Simulation summary

When Ir solute atom at the [1-10]-axis Σ3 symmetric tilt CSL boundary on the (112) plane of bcc Mo (most stable site, solute coverage of 1 atom per 0.73 nm²) is calculated with DFT-r2SCAN, the d$_{min}$(Ir-Mo) at the Ir solute is 2.69 angstrom, the Ir solute charge from Bader analysis is -1.37 e and the iridium solute atomic volume from Voronoi analysis is 15.9 Å^3.